{"formula": "Si: silicon with 1 C, 1 F and 1 H added, and 2 Si removed, structure 0548ed", "xc": "PBEsol", "energy relative to the initial configuration [eV]": -0.47}
{"formula": "HfO2: the (−111) surface of monoclinic HfO2 with 2 F, 2 N, 1 O and 1 H added, structure 11a48f", "xc": "r²SCAN", "energy relative to the initial configuration [eV]": -0.94}